Al2NP [R-3m] / r2SCAN meta-GGA (remark: without LO-TO splitting) / ω_max(Γ): 513 1/cm
Al [Fm-3m] / PET-OMat-S (machine-learned potential) / bulk modulus B0: 76 GPa [expt.: bulk modulus 75 GPa (adiabatic)]